Calculated properties

## an extra Al atom in amorphous GeO2, charge +1, mean over cells' lowest sites
r²SCAN results
remark: a learned potential made the glass
Bader charge of Al: 2.59 e
net spin moment: 0 μB